{"formula": "bare Mo(110)", "case": "bis(cyclopentadienyl)dihydridomolybdenum adsorbed on a full inhibitor layer of acetic acid (bound by AcOH → C2H3O* + O* + ½ H2; 3.9 per nm²), 1.54 nm² cell", "xc": "r2SCAN+rVV10", "remark": "not checked against measurements", "molecular adsorption energy (negative if bound) [eV]": -0.13}
{"formula": "amorphous Al2O3 with 7.2 OH per nm²", "case": "MoO2Cl2 adsorbed on a full inhibitor layer of pivalic acid (bound by tBuCOOH + OH* → C5H9O2* + H2O; 3.6 per nm²), 1.11 nm² cell", "xc": "optB88-vdW//r2SCAN+rVV10", "remark": "not checked against measurements; one patch of a glass that a learned potential made; the slab has a lower form", "molecular adsorption energy (negative if bound) [eV]": -0.42}
{"formula": "TiN(111):F (one F in each N site of the next layer to grow)", "case": "bis(cyclopentadienyl)ruthenium adsorbed, slab cell with a surface area of 0.93 nm²", "xc": "RPBE//r2SCAN+rVV10", "remark": "not checked against measurements", "molecular adsorption energy (negative if bound) [eV]": 0.22}
{"formula": "a-SiO2 (4.1 OH/nm²)", "case": "bis(ethylcyclopentadienyl)ruthenium adsorbed on a full inhibitor layer of trimethoxy(phenyl)silane (bound by SiPh(OMe)3 + H* → SiC8H11O2* + CH4O; 2.1 per nm²), less one molecule per cell,, slab cell with a surface area of 1.45 nm²", "xc": "rev-vdW-DF2//r2SCAN+rVV10", "remark": "not checked against measurements; one patch of a glass that a learned potential made; the reference layer relaxed to a lower form; the slab has a lower form", "molecular adsorption energy (negative if bound) [eV]": -0.87}
{"formula": "clean Cu(111) surface", "case": "Si2Cl6 adsorbed on a full inhibitor layer of butanethiol (bound by BuSH → C4H9S* + ½ H2; 6.1 per nm²), slab cell with a surface area of 1.48 nm²", "xc": "r2SCAN+rVV10", "remark": "not checked against measurements", "molecular adsorption energy (negative if bound) [eV]": -0.32}
{"formula": "clean Co(0001) surface", "case": "MoO2Cl2 adsorbed, slab cell with a surface area of 0.84 nm²", "xc": "r2SCAN+rVV10", "molecular adsorption energy (negative if bound) [eV]": -2.76}
{"formula": "bare cubic TaN(100), distorted", "case": "MoO2Cl2 adsorbed, slab cell with a surface area of 1.54 nm²", "xc": "r2SCAN+rVV10", "remark": "not checked against measurements; the ideal slab's distortion is peculiar to this cell", "molecular adsorption energy (negative if bound) [eV]": -6.75}
{"formula": "a-Si3N4 slab terminated by NH2 (4.3 nm⁻²) and NH (4.3 nm⁻²)", "case": "(2,4-dimethylpentadienyl)(ethylcyclopentadienyl)ruthenium adsorbed on a full inhibitor layer of acetic acid (bound by AcOH + NH2* → C2H3O2* + NH3; 4.3 per nm²), slab cell with a surface area of 1.16 nm²", "xc": "HSE06-D3(BJ)//r2SCAN+rVV10", "remark": "not checked against measurements; one patch of a glass that a learned potential made; the slab has a lower form", "molecular adsorption energy (negative if bound) [eV]": -1.00}
{"formula": "clean W(110) surface", "case": "bis(ethylbenzene)molybdenum adsorbed on a full inhibitor layer of 3-hexyne (bound by hexyne → C6H9* + ½ H2; 3.4 per nm²), slab cell with a surface area of 1.48 nm²", "xc": "r2SCAN+rVV10", "remark": "not checked against measurements; a structure isn't fully relaxed", "molecular adsorption energy (negative if bound) [eV]": -0.85}
{"formula": "bare Ru(0001)", "case": "(2,4-dimethylpentadienyl)(ethylcyclopentadienyl)ruthenium adsorbed on a full inhibitor layer of acetylacetone (enol) (bound by Hacac → C5H7O2* + ½ H2; 2.5 per nm²), 1.57 nm² cell", "xc": "r2SCAN+rVV10", "remark": "not checked against measurements", "molecular adsorption energy (negative if bound) [eV]": -0.98}
{"formula": "a-TiO2 (4.1 OH/nm²)", "case": "tricarbonyl(trimethylenemethane)ruthenium adsorbed on a full inhibitor layer of 3-hexyne (bound by hexyne + H* → C6H11*; 2.7 per nm²), less one molecule per cell,, slab cell with a surface area of 1.46 nm²", "xc": "HSE06-D3(BJ)//r2SCAN+rVV10", "remark": "not checked against measurements; one patch of a glass that a learned potential made", "molecular adsorption energy (negative if bound) [eV]": -0.74}
{"formula": "hydroxylated monoclinic ZrO2(-111) with 4.5 bridging OH nm⁻²", "case": "pyridine adsorbed, slab cell with a surface area of 1.33 nm²", "xc": "HSE06-D3(BJ)//r2SCAN+rVV10", "remark": "not checked against measurements; includes a rearrangement of the surface", "molecular adsorption energy (negative if bound) [eV]": -1.36}
{"formula": "clean Pt(111) surface", "case": "Mo(CO)6 adsorbed, slab cell with a surface area of 1.07 nm²", "xc": "RPBE//r2SCAN+rVV10", "remark": "not checked against measurements; a lower, reacted state exists; its electronic state is in doubt", "molecular adsorption energy (negative if bound) [eV]": -0.21}
{"formula": "clean C54-TiSi2(001)", "case": "MoO2Cl2 adsorbed on a full inhibitor layer of butanal (bound by butanal → C4H7O* + H*; 3.8 per nm²), less one molecule per cell,, slab cell with a surface area of 1.57 nm²", "xc": "r2SCAN+rVV10", "remark": "not checked against measurements; includes a rearrangement of the surface; the slab has a lower form", "molecular adsorption energy (negative if bound) [eV]": -3.37}
{"formula": "OH-terminated a-WO3 (4.1 OH/nm²) as a model for tungsten native oxide", "case": "tetrakis(dimethylamido)hafnium adsorbed on a full inhibitor layer of bis(dimethylamino)dimethylsilane (bound by SiMe2(NMe2)2 + 2 H* → SiC4H13N* + C2H7N; 2.0 per nm²), slab cell with a surface area of 1.46 nm²", "xc": "ωB97M-V//r2SCAN+rVV10", "remark": "not checked against measurements; one patch of a glass that a learned potential made; other bonds change too", "molecular adsorption energy (negative if bound) [eV]": -0.85}
{"formula": "a-HfO2 (6.7 OH/nm²)", "case": "tetrakis(dimethylamido)hafnium adsorbed on a full inhibitor layer of ethanethiol (bound by EtSH + OH* → C2H5S* + H2O; 3.3 per nm²), less one molecule per cell,, slab cell with a surface area of 1.19 nm²", "xc": "rev-vdW-DF2//r2SCAN+rVV10", "remark": "not checked against measurements; one patch of a glass that a learned potential made", "molecular adsorption energy (negative if bound) [eV]": -1.06}